{"formula": "α-Si3N4", "sg": "P31c", "case": "interstitial Ar", "xc": "r²SCAN with HSE06 band edges", "remark": "the carriers may be the host's own; a lower state may be missing; a charge may not be stable", "0–0 transition energy for hole capture starting from charge state -2 [eV]": 5.25, "Franck-Condon shift dFC for capture of a hole by a center of charge -2 [eV]": 2.05, "⟨ħω⟩ (h⁺ capture, initial q = -2) [meV]": 68, "lower limit of the Huang-Rhys parameter for hole capture at q = -2": 30.3, "classical activation energy for non-radiative capture of a hole by the defect with charge -2 [eV]": 1.24, "emission FWHM at room temperature for hole capture in charge state -2 [eV]": 0.94}
{"formula": "gas-phase reaction HF + cyclo[NHSiH2NHSiH2] → NH2SiH2NHSiH2F", "case": "second reactant: a molecular model of a silazane ring of two Si; surface modeled: silicon nitride", "xc": "ωB97M-V//ωB97X-D3(BJ)", "remark": "not checked against measurements; a structure keeps a stray imaginary mode", "ΔH‡ (298 K, singlet path, vs. separated reactants) [kJ mol⁻¹]": 31.2}
{"formula": "wurtzite BeO with 41.7% Zn on the cation sublattice", "case": "0 GPa, Be28Zn20O48 quasirandom supercell, single configuration", "xc": "r²SCAN+rVV10", "volume/cation [Å3]": 17.33, "axial ratio c/a": 1.620, "average internal cell parameter u, in units of c": 0.3769}
{"formula": "amorphous oxide with a metal composition of In:Ga:Zn = 3:1:2", "case": "O atom (neighbours Zn at 2.07 Å (which has 4 O), In at 2.15 Å (5 O), In at 2.20 Å (5 O), In at 2.25 Å (5 O); 3.34 Å from the defect) at an O vacancy (charge +2; the missing O was bonded to 3 In and 1 Zn; nearest metals Zn at 1.9 Å, In at 1.9 Å, In at 2.6 Å, In at 2.9 Å and In at 3.0 Å), smeared by 1 eV, energy axis anchored to the peak position measured for ZnO", "xc": "r²SCAN with a full core hole", "remark": "such values missed their lab check; a learned potential made the glass", "O K-edge absorption onset at a cross section of 0.25 Mb [eV]": 531.75, "intensity-weighted mean energy of the O K-edge absorption (528–548 eV) [eV]": 538.16, "O K-edge NEXAFS peak position (1st of 3) [eV]": 533.3, "O K-edge absorption peak energy (2nd of 3 peaks) [eV]": 536.7, "photon energy at the 3rd of 3 O K-edge absorption maxima [eV]": 540.7}
{"formula": "a-InGaO (In:Ga = 3:1)", "case": "H atom (of a hydroxyl; nearest O at 0.984 and 1.92 Å; its O has In at 2.12 Å (which has 5 O), In at 2.23 Å (6 O), In at 2.25 Å (6 O)) at interstitial H (charge -1; as a hydroxyl; nearest metals In at 2.6 Å, In at 2.6 Å, In at 2.6 Å, In at 2.8 Å and In at 3.1 Å)", "xc": "LAK on r²SCAN geometries", "remark": "such values missed their lab check, which had only other elements; a learned potential made the glass; it may ionize in a larger cell; metals trap two of the electrons, and in HSE06 such forms are almost never as stable as charge +1; includes a lasting rearrangement of the glass", "C_Q (e²qQ/h) of ²H [MHz]": 0.235, "EFG asymmetry parameter η": 0.03}
{"formula": "Mo", "sg": "Im-3m", "case": "randomly placed P atoms on Mo sites, 3.0 per 100 lattice sites, atoms at rest, averaged over directions", "xc": "r²SCAN + Kubo-Greenwood on PBEsol geometries", "remark": "not checked against measurements", "electrical resistivity in the T → 0 limit [μΩ cm]": 23.7, "specific residual resistivity of the defects ρ0/c [μΩ cm per % of sites]": 7.9}
{"formula": "melt-quenched amorphous InGaZnO4 (quench rate 270 K/ps)", "case": "In atom (bonded to 5 O; to 6 O without the defect; 3.32 Å from the defect) at interstitial H (charge -1; as H on metal; nearest metals Zn at 1.6 Å, In at 1.8 Å, Zn at 3.0 Å, Ga at 3.2 Å and In at 3.3 Å)", "xc": "r²SCAN", "remark": "not checked against measurements; a learned potential made the glass; usually not the lowest form at this charge; includes a lasting rearrangement of the glass; without the cell's charged background, about 0.2 eV higher per unit of positive charge; with the core hole its sign may differ", "ΔEB(In 1s, initial state) with respect to the pristine-film In average [eV]": -0.47, "initial-state In 1s core-level binding energy shift relative to the same atom in the defect-free structure [eV]": -0.24}
{"formula": "hydroxylated α-quartz SiO2(0001) (9.7 geminal OH/nm²)", "case": "C atom (in C11H25HfN3; bonded to 3 H and N; 3.5 Å above the adsorbate-free surface's top heavy atom) of reacted HfCp(NMe2)3 (turned into C11H25HfN3 (with H2 from the slab, on O)), 0.70 nm⁻² coverage", "xc": "r²SCAN ΔSCF on r²SCAN+rVV10 geometries", "remark": "not checked against measurements; other products may be lower", "C 1s BE shift with respect to C attached to 3 H and one N in the free CpHf(NMe2)3 molecule [eV]": 1.64, "ΔBE_initial(C 1s) vs. C bonded to 3 H and N in HfCp(NMe2)3(g) [eV]": 2.06, "C 1s final-state shift with respect to C bonded to 3 H and N in the free HfCp(NMe2)3 molecule [eV]": -0.42}
{"formula": "(100) HfF4 with one additional HfF4 unit", "case": "reaction HfCl3* + F* → HfFCl3(g) at the added Hf atom (originally bonded to 6 F), 1.52 nm^2 surface supercell", "xc": "r²SCAN+rVV10", "remark": "not checked against measurements", "energy required for desorption of the etch product [eV]": 1.85}
{"formula": "pristine Ru(0001)", "case": "C atom (bonded to 3 H and C) of intact adsorbed EtCOOH, 0.99 nm⁻² coverage", "xc": "r²SCAN+rVV10", "C–H bond length [Å]": 1.09, "C-C bond distance [Å]": 1.52, "vertical distance above the highest heavy atom of the adsorbate-free surface [Å]": 4.5}
{"formula": "gas-phase reaction Hf(nPr)(NMe2)3 → Hf(NMe2)3 + nPr", "xc": "PBE0-D3(BJ)", "d(Hf-C) to the leaving ligand in the reactant [Å]": 2.248, "total Wiberg-Mayer bond order to the leaving ligand": 0.77, "compliance-based force constant of the bond that breaks [N/m]": 170, "total Bader charge of the departing ligand in the reactant complex [e]": -0.60, "bond snapping energy (electronic, unrelaxed fragments) [kJ mol⁻¹]": 358}
{"formula": "a shorted capacitor of wurtzite Al0.67Sc0.33N (0001) between Pt(111) electrodes", "case": "8 cation planes thick, ordered alloy with zigzag chains of the rarer cation, fcc Pt strained to fit the film, abrupt single-domain model, with Si in place of all the outermost cations at its top interface, polarized toward the top interface", "xc": "TASK on r²SCAN+rVV10 geometries", "remark": "not checked against measurements; an electrode reconstructed", "ΔΦBn (top interface, vs. stoichiometric interface) [eV]": 0.21}
{"formula": "gas-phase reaction WO2Br2 → WO2Br + Br", "xc": "PBE0-D3(BJ)", "remark": "not checked against measurements", "reaction enthalpy at 298 K [kJ mol⁻¹]": 381.9, "ΔrS at 298 K, 1 bar [J/(mol K)]": 150}
{"formula": "gas-phase reaction Nb(NtBu)(OMe)3 → Nb(NtBu)(OMe)2 + OMe", "xc": "CCSD(T)//PBE0-D3(BJ)", "remark": "not checked against measurements", "BDE at 298 K [kJ mol⁻¹]": 445.5}
{"formula": "dissociative electron attachment to gas-phase Si(NSi2H6) giving Si⁻ + NSi2H6", "xc": "CCSD(T)//ωB97X-D3(BJ)", "remark": "not checked against measurements", "0 K thermochemical limit for the reaction [eV]": 3.13}
{"formula": "bare Cu(111)", "case": "one impact of a neutral 25 eV Ar atom, incident along the normal, on a line that passes 1.39 Å from Cu at the top and 1.43 Å from Cu at the top, slab at 0 K", "xc": "r²SCAN molecular dynamics", "remark": "one trajectory, not a mean", "kinetic energy of all atoms neither sputtered nor reflected at the end of the run (271 fs) [eV]": 3.86, "net potential energy gained by the end of the 271 fs simulation [eV]": 10.95, "dissipated energy E_diss from damping that mimics the surrounding solid (end of run, 271 fs) [eV]": 8.66}